First-principles data

- TaNbIr (#69): PBEsol+DMFT largest screened d-shell local moment in the paramagnetic phase 0.109 Bohr magnetons, largest instantaneous d-shell magnetic moment 1.728 Bohr magnetons, quasiparticle mass enhancement 1.053
- TaNbW6 (P4/mmm), +3% biaxial strain in the (001) plane: PBEsol+DMFT largest screened d-shell local moment in the paramagnetic phase 0.000 Bohr magnetons, largest instantaneous d-shell magnetic moment 1.696 Bohr magnetons, quasiparticle mass enhancement 1.008
- chromium(IV) oxide (#160): PBEsol+DMFT largest screened d-shell local moment in the paramagnetic phase 0.043 Bohr magnetons, largest instantaneous d-shell magnetic moment 1.757 Bohr magnetons
- Ba2CaCu2Tl2O8 (I4/mmm), +1.6% uniaxial strain along [100]: PBEsol+DMFT largest screened d-shell local moment in the paramagnetic phase 0.137 Bohr magnetons, largest instantaneous d-shell magnetic moment 0.732 Bohr magnetons, quasiparticle mass enhancement 1.464
- MnCo3Pd2Ni2 (P-4m2): PBEsol+DMFT largest screened d-shell local moment in the paramagnetic phase 3.682 Bohr magnetons, largest instantaneous d-shell magnetic moment 3.817 Bohr magnetons
- Pd<sub>3</sub>TeSe<sub>5</sub> (#146): PBEsol+DMFT largest screened d-shell local moment in the paramagnetic phase 0.041 Bohr magnetons, largest instantaneous d-shell magnetic moment 0.932 Bohr magnetons, quasiparticle mass enhancement 1.033
- Mg<sub>3</sub>V<sub>2</sub>Se<sub>8</sub> (#166): PBEsol+DMFT largest screened d-shell local moment in the paramagnetic phase 0.072 Bohr magnetons, largest instantaneous d-shell magnetic moment 1.776 Bohr magnetons
- TaNiPt (#12), ε<sub>biax</sub> = +1% in the (001) plane: PBEsol+DMFT largest screened d-shell local moment in the paramagnetic phase 0.057 Bohr magnetons, largest instantaneous d-shell magnetic moment 1.046 Bohr magnetons, quasiparticle mass enhancement 1.134
- molybdenum(IV) telluride (#186), at the lattice parameters of ZrTe<sub>2</sub>: PBEsol+DMFT largest screened d-shell local moment in the paramagnetic phase 1.504 Bohr magnetons, largest instantaneous d-shell magnetic moment 2.337 Bohr magnetons, quasiparticle mass enhancement 2.752
- Ru<sub>8</sub>Ge (#139): PBEsol+DMFT largest screened d-shell local moment in the paramagnetic phase 0.114 Bohr magnetons, largest instantaneous d-shell magnetic moment 1.585 Bohr magnetons, quasiparticle mass enhancement 1.207
- FeCo<sub>3</sub>Zn<sub>4</sub> (#123), ε<sub>biax</sub> = +1.5% in the (001) plane: PBEsol+DMFT largest screened d-shell local moment in the paramagnetic phase 2.085 Bohr magnetons, largest instantaneous d-shell magnetic moment 2.424 Bohr magnetons
- dimanganese trisulfide (#167), ε<sub>biax</sub> = -1.5% in the (0001) plane: PBEsol+DMFT largest screened d-shell local moment in the paramagnetic phase 2.046 Bohr magnetons, largest instantaneous d-shell magnetic moment 2.639 Bohr magnetons
- ordered CoCl<sub>0.5</sub>I<sub>2.5</sub> (#38): PBEsol+DMFT largest screened d-shell local moment in the paramagnetic phase 0.036 Bohr magnetons, largest instantaneous d-shell magnetic moment 1.287 Bohr magnetons
- cobalt monoboride (#141): PBEsol+DMFT largest screened d-shell local moment in the paramagnetic phase 0.178 Bohr magnetons, largest instantaneous d-shell magnetic moment 1.415 Bohr magnetons, quasiparticle mass enhancement 1.377
- C<sub>4</sub>H<sub>10</sub>Br<sub>2</sub>CuN<sub>10</sub> (#2): PBEsol+DMFT (remark: doubtful: the run may have ended in a false, metastable or unconverged electronic or spin state) largest screened d-shell local moment in the paramagnetic phase 0.582 Bohr magnetons, largest instantaneous d-shell magnetic moment 0.785 Bohr magnetons
- hcp Co (P63/mmc), -1.6% uniaxial strain along [1-100]: PBEsol+DMFT largest screened d-shell local moment in the paramagnetic phase 0.626 Bohr magnetons, largest instantaneous d-shell magnetic moment 1.576 Bohr magnetons, quasiparticle mass enhancement 1.982
- Mn2IrCo2PdGa2 (Pmmm): PBEsol+DMFT largest screened d-shell local moment in the paramagnetic phase 3.716 Bohr magnetons, largest instantaneous d-shell magnetic moment 3.847 Bohr magnetons
- Ta<sub>4</sub>Nb<sub>3</sub> (#191): PBEsol+DMFT largest screened d-shell local moment in the paramagnetic phase 0.036 Bohr magnetons, largest instantaneous d-shell magnetic moment 1.721 Bohr magnetons, quasiparticle mass enhancement 1.030
- Ca<sub>2</sub>Co<sub>3</sub>Cd (#166): PBEsol+DMFT largest screened d-shell local moment in the paramagnetic phase 0.778 Bohr magnetons, largest instantaneous d-shell magnetic moment 1.511 Bohr magnetons, quasiparticle mass enhancement 2.686
- Mn3Sn (Pm-3n), on the lattice of V3Sn: PBEsol+DMFT largest screened d-shell local moment in the paramagnetic phase 3.055 Bohr magnetons, largest instantaneous d-shell magnetic moment 3.337 Bohr magnetons
- CoPt<sub>6</sub>Sn (#123), ε<sub>biax</sub> = -1% in the (001) plane: PBEsol+DMFT largest screened d-shell local moment in the paramagnetic phase 1.788 Bohr magnetons, largest instantaneous d-shell magnetic moment 1.976 Bohr magnetons
- Hf2FeMg (P4/mmm): PBEsol+DMFT largest screened d-shell local moment in the paramagnetic phase 0.351 Bohr magnetons, largest instantaneous d-shell magnetic moment 1.688 Bohr magnetons, quasiparticle mass enhancement 1.193
- Ru2IrO6 (P-3m1): PBEsol+DMFT largest screened d-shell local moment in the paramagnetic phase 0.072 Bohr magnetons, largest instantaneous d-shell magnetic moment 1.275 Bohr magnetons, quasiparticle mass enhancement 1.074
- Ag3VSe4 (Imm2): PBEsol+DMFT largest screened d-shell local moment in the paramagnetic phase 0.572 Bohr magnetons, largest instantaneous d-shell magnetic moment 1.877 Bohr magnetons, quasiparticle mass enhancement 1.826